DFT results

Q: What does r²SCAN+rVV10 give for the 121Sb Mössbauer spectrum of ZnSb2 (space group P21/c)?
A: The average isomer shift relative to InSb is -0.23 mm/s.